DFT results

free pair of neutral magnesium and calcium atoms, lowest-lying state found, measured from the free-atom dissociation limit / scalar-relativistic MP2 (remark: not checked against measurements) / interaction energy (0.125 Å apart): 11917.4 eV / interaction energy (0.15 Å apart): 8692.0 eV / interaction energy (0.2 Å apart): 5012.3 eV / interaction energy (0.25 Å apart): 3142.8 eV / interaction energy (0.3 Å apart): 2123.1 eV / interaction energy (0.35 Å apart): 1526.4 eV
free pair of neutral ruthenium and rhodium atoms, lowest-lying state found, measured from the free-atom dissociation limit / scalar-relativistic ωB97M-V (remark: not checked against measurements) / interaction energy (0.7 Å apart): 945.6 eV / interaction energy (0.8 Å apart): 544.1 eV / interaction energy (0.9 Å apart): 316.9 eV / interaction energy (1 Å apart): 188.0 eV / interaction energy (1.1 Å apart): 112.2 eV / interaction energy (1.2 Å apart): 66.52 eV
free pair of neutral neon and lanthanum atoms, lowest-lying state found, measured from the free-atom dissociation limit / scalar-relativistic LDA (remark: not checked against measurements) / interaction energy (1.8 Å apart): 3.418 eV / interaction energy (2 Å apart): 1.389 eV / interaction energy (2.2 Å apart): 0.533 eV / interaction energy (2.4 Å apart): 0.169 eV / interaction energy (2.6 Å apart): 0.045 eV / interaction energy (2.8 Å apart): 0.007 eV
free pair of neutral nickel and tellurium atoms, lowest-lying state found, measured from the free-atom dissociation limit / scalar-relativistic Hartree-Fock (remark: not checked against measurements) / interaction energy (1.3 Å apart): 43.69 eV / interaction energy (1.4 Å apart): 29.03 eV / interaction energy (1.5 Å apart): 19.05 eV / interaction energy (1.6 Å apart): 12.49 eV / interaction energy (1.8 Å apart): 5.317 eV / interaction energy (2 Å apart): 1.879 eV
free pair of neutral tin and hafnium atoms, lowest-lying state found, measured from the free-atom dissociation limit / scalar-relativistic PBE0 (remark: not checked against measurements) / interaction energy (0.9 Å apart): 430.2 eV / interaction energy (1 Å apart): 271.9 eV
an isolated pair of neutral Al and P atoms, lowest electronic state found, relative to the separate atoms / scalar-relativistic PBE0 (remark: not checked against measurements) / interaction energy (0.9 Å apart): 75.82 eV / interaction energy (1 Å apart): 51.42 eV / interaction energy (1.1 Å apart): 35.32 eV / interaction energy (1.2 Å apart): 24.04 eV / interaction energy (1.3 Å apart): 15.84 eV / interaction energy (1.4 Å apart): 9.849 eV
free pair of neutral magnesium and technetium atoms, lowest-lying state found, measured from the free-atom dissociation limit / scalar-relativistic MP2 (remark: not checked against measurements) / interaction energy (1.4 Å apart): 18.09 eV / interaction energy (1.5 Å apart): 11.94 eV / interaction energy (1.6 Å apart): 7.894 eV / interaction energy (1.8 Å apart): 3.356 eV / interaction energy (2 Å apart): 1.887 eV / interaction energy (2.2 Å apart): 0.758 eV
free pair of neutral chlorine and bismuth atoms, lowest-lying state found, measured from the free-atom dissociation limit / scalar-relativistic r2SCAN (remark: not checked against measurements; lacks spin-orbit coupling, which matters here) / interaction energy (1 Å apart): 177.3 eV / interaction energy (1.1 Å apart): 118.8 eV / interaction energy (1.2 Å apart): 80.22 eV / interaction energy (1.3 Å apart): 53.82 eV / interaction energy (1.4 Å apart): 35.49 eV / interaction energy (1.5 Å apart): 22.73 eV
free pair of neutral helium and lead atoms, lowest-lying state found, measured from the free-atom dissociation limit / scalar-relativistic CCSD(T) (remark: not checked against measurements) / interaction energy (0.35 Å apart): 764.1 eV / interaction energy (0.4 Å apart): 542.1 eV / interaction energy (0.45 Å apart): 393.1 eV / interaction energy (0.5 Å apart): 291.1 eV
free pair of neutral cobalt and palladium atoms, lowest-lying state found, measured from the free-atom dissociation limit / scalar-relativistic PBE0 (remark: not checked against measurements) / interaction energy (1.3 Å apart): 28.43 eV / interaction energy (1.4 Å apart): 17.34 eV / interaction energy (1.5 Å apart): 10.08 eV / interaction energy (1.6 Å apart): 5.464 eV / interaction energy (1.8 Å apart): 0.716 eV / interaction energy (2 Å apart): -1.185 eV
free pair of neutral arsenic and gold atoms, lowest-lying state found, measured from the free-atom dissociation limit / scalar-relativistic MP2 (remark: not checked against measurements) / interaction energy (0.5 Å apart): 3108.5 eV / interaction energy (0.6 Å apart): 1630.0 eV / interaction energy (0.7 Å apart): 919.5 eV / interaction energy (0.8 Å apart): 551.3 eV / interaction energy (0.9 Å apart): 342.3 eV / interaction energy (1 Å apart): 214.5 eV
an isolated pair of neutral Se and Nb atoms, lowest electronic state found, relative to the separate atoms / scalar-relativistic PBE0 (remark: not checked against measurements) / interaction energy (0.7 Å apart): 659.2 eV / interaction energy (0.8 Å apart): 405.2 eV / interaction energy (0.9 Å apart): 259.4 eV / interaction energy (1 Å apart): 168.6 eV / interaction energy (1.1 Å apart): 110.2 eV / interaction energy (1.2 Å apart): 72.24 eV
free pair of neutral calcium and bismuth atoms, lowest-lying state found, measured from the free-atom dissociation limit / scalar-relativistic Hartree-Fock (remark: not checked against measurements; lacks spin-orbit coupling, which matters here) / interaction energy (1.8 Å apart): 13.51 eV / interaction energy (2 Å apart): 7.473 eV / interaction energy (2.2 Å apart): 4.073 eV / interaction energy (2.4 Å apart): 1.941 eV / interaction energy (2.6 Å apart): 0.847 eV
free pair of neutral helium and vanadium atoms, lowest-lying state found, measured from the free-atom dissociation limit / scalar-relativistic LDA (remark: not checked against measurements) / interaction energy (0.05 Å apart): 9299.7 eV / interaction energy (0.07 Å apart): 5906.4 eV / interaction energy (0.1 Å apart): 3506.6 eV / interaction energy (0.125 Å apart): 2478.5 eV / interaction energy (0.15 Å apart): 1845.2 eV / interaction energy (0.2 Å apart): 1122.5 eV
an isolated pair of neutral Fe and Y atoms, lowest electronic state found, relative to the separate atoms / scalar-relativistic r2SCAN (remark: not checked against measurements) / interaction energy (0.6 Å apart): 925.7 eV / interaction energy (0.7 Å apart): 528.7 eV / interaction energy (0.8 Å apart): 294.0 eV / interaction energy (0.9 Å apart): 167.5 eV / interaction energy (1 Å apart): 97.63 eV / interaction energy (1.1 Å apart): 57.30 eV
an isolated pair of neutral Y and Hg atoms, lowest electronic state found, relative to the separate atoms / scalar-relativistic PBE0 (remark: not checked against measurements) / interaction energy (1.4 Å apart): 50.32 eV / interaction energy (1.5 Å apart): 34.40 eV / interaction energy (1.6 Å apart): 23.74 eV / interaction energy (1.8 Å apart): 11.49 eV / interaction energy (2 Å apart): 5.529 eV / interaction energy (2.2 Å apart): 2.571 eV
free pair of neutral fluorine and mercury atoms, lowest-lying state found, measured from the free-atom dissociation limit / scalar-relativistic MP2 (remark: not checked against measurements) / interaction energy (2 Å apart): -1.389 eV
free pair of neutral molybdenum and ruthenium atoms, lowest-lying state found, measured from the free-atom dissociation limit / scalar-relativistic r2SCAN (remark: not checked against measurements) / interaction energy (0.7 Å apart): 896.9 eV / interaction energy (0.8 Å apart): 526.3 eV / interaction energy (0.9 Å apart): 306.1 eV / interaction energy (1 Å apart): 179.9 eV / interaction energy (1.1 Å apart): 106.5 eV / interaction energy (1.2 Å apart): 62.37 eV
an isolated pair of neutral Ne and Cl atoms, lowest electronic state found, relative to the separate atoms / scalar-relativistic Hartree-Fock (remark: not checked against measurements) / interaction energy (1.5 Å apart): 7.076 eV / interaction energy (1.6 Å apart): 5.037 eV / interaction energy (1.8 Å apart): 2.496 eV / interaction energy (2 Å apart): 1.211 eV / interaction energy (2.2 Å apart): 0.578 eV / interaction energy (2.4 Å apart): 0.271 eV
an isolated pair of neutral P and Cs atoms, lowest electronic state found, relative to the separate atoms / scalar-relativistic PBE0 (remark: not checked against measurements) / interaction energy (0.6 Å apart): 888.0 eV / interaction energy (0.7 Å apart): 538.6 eV / interaction energy (0.8 Å apart): 342.7 eV / interaction energy (0.9 Å apart): 230.7 eV / interaction energy (1 Å apart): 161.1 eV / interaction energy (1.1 Å apart): 111.7 eV
free pair of neutral bromine and palladium atoms, lowest-lying state found, measured from the free-atom dissociation limit / scalar-relativistic ωB97M-V (remark: not checked against measurements) / interaction energy (0.7 Å apart): 773.8 eV / interaction energy (0.8 Å apart): 478.0 eV / interaction energy (0.9 Å apart): 295.3 eV / interaction energy (1 Å apart): 181.0 eV / interaction energy (1.1 Å apart): 111.7 eV / interaction energy (1.2 Å apart): 69.77 eV
free pair of neutral iron and antimony atoms, lowest-lying state found, measured from the free-atom dissociation limit / scalar-relativistic PBE0 (remark: not checked against measurements) / interaction energy (1.3 Å apart): 43.44 eV / interaction energy (1.4 Å apart): 28.06 eV / interaction energy (1.5 Å apart): 17.97 eV / interaction energy (1.6 Å apart): 11.06 eV / interaction energy (1.8 Å apart): 3.449 eV / interaction energy (2 Å apart): 0.146 eV
an isolated pair of neutral He and Rb atoms, lowest electronic state found, relative to the separate atoms / scalar-relativistic PBE0 (remark: not checked against measurements) / interaction energy (0.7 Å apart): 76.79 eV / interaction energy (0.8 Å apart): 51.17 eV / interaction energy (0.9 Å apart): 35.66 eV / interaction energy (1 Å apart): 25.49 eV / interaction energy (1.1 Å apart): 18.40 eV / interaction energy (1.2 Å apart): 13.28 eV
free pair of neutral neon and lead atoms, lowest-lying state found, measured from the free-atom dissociation limit / scalar-relativistic CCSD(T) (remark: not checked against measurements; lacks spin-orbit coupling, which matters here) / interaction energy (1.5 Å apart): 12.20 eV / interaction energy (1.6 Å apart): 8.037 eV / interaction energy (1.8 Å apart): 3.551 eV / interaction energy (2 Å apart): 1.587 eV / interaction energy (2.2 Å apart): 0.701 eV / interaction energy (2.4 Å apart): 0.296 eV
free pair of neutral carbon and argon atoms, lowest-lying state found, measured from the free-atom dissociation limit / scalar-relativistic r2SCAN (remark: not checked against measurements) / interaction energy (0.1 Å apart): 8154.5 eV / interaction energy (0.125 Å apart): 5741.7 eV / interaction energy (0.15 Å apart): 4259.0 eV / interaction energy (0.2 Å apart): 2573.6 eV / interaction energy (0.25 Å apart): 1655.9 eV / interaction energy (0.3 Å apart): 1106.6 eV
free pair of neutral fluorine and yttrium atoms, lowest-lying state found, measured from the free-atom dissociation limit / scalar-relativistic Hartree-Fock (remark: not checked against measurements) / interaction energy (1.6 Å apart): -2.814 eV
free pair of neutral germanium and krypton atoms, lowest-lying state found, measured from the free-atom dissociation limit / scalar-relativistic PBE0 (remark: not checked against measurements) / interaction energy (2 Å apart): 2.852 eV / interaction energy (2.2 Å apart): 1.230 eV / interaction energy (2.4 Å apart): 0.467 eV / interaction energy (2.6 Å apart): 0.124 eV / interaction energy (2.8 Å apart): -0.015 eV
an isolated pair of neutral Ar and In atoms, lowest electronic state found, relative to the separate atoms / scalar-relativistic CCSD(T) (remark: not checked against measurements) / interaction energy (2.2 Å apart): 2.025 eV / interaction energy (2.4 Å apart): 1.045 eV / interaction energy (2.6 Å apart): 0.529 eV / interaction energy (2.8 Å apart): 0.254 eV / interaction energy (3 Å apart): 0.108 eV / interaction energy (3.25 Å apart): 0.022 eV
an isolated pair of neutral P and Ru atoms, lowest electronic state found, relative to the separate atoms / scalar-relativistic r2SCAN (remark: not checked against measurements) / interaction energy (0.5 Å apart): 1223.1 eV / interaction energy (0.6 Å apart): 700.5 eV / interaction energy (0.7 Å apart): 426.1 eV / interaction energy (0.8 Å apart): 265.5 eV / interaction energy (0.9 Å apart): 164.5 eV / interaction energy (1 Å apart): 99.71 eV
an isolated pair of neutral Si and Pd atoms, lowest electronic state found, relative to the separate atoms / scalar-relativistic CCSD(T) (remark: not checked against measurements) / interaction energy (2 Å apart): -3.210 eV
free pair of neutral potassium and bismuth atoms, lowest-lying state found, measured from the free-atom dissociation limit / scalar-relativistic MP2 (remark: not checked against measurements; lacks spin-orbit coupling, which matters here) / interaction energy (3 Å apart): -0.715 eV
free pair of neutral copper and cesium atoms, lowest-lying state found, measured from the free-atom dissociation limit / scalar-relativistic Hartree-Fock (remark: not checked against measurements) / interaction energy (0.3 Å apart): 9567.5 eV / interaction energy (0.35 Å apart): 6439.3 eV / interaction energy (0.45 Å apart): 3192.4 eV / interaction energy (0.5 Å apart): 2282.9 eV / interaction energy (0.6 Å apart): 1261.5 eV / interaction energy (0.7 Å apart): 745.9 eV